First-principles data

Sn6SiO8 (P6_3mc)
functional: DFT (r2SCAN)
energy of the next band above the CBM at the same k-point, relative to the CBM: 0.71 eV
smallest energy separation to the next band among states near the valence band maximum: 0.00 eV
minimum eigenvalue of the hole effective-mass tensor: 3.74 m0
maximum eigenvalue of the hole effective-mass tensor: 4.00 m0
depth of the highest opposite-spin valence state below the valence band maximum: 0.00 eV
separation ΔE between the top valence band and the next lower band at the hole band edge: 0.15 eV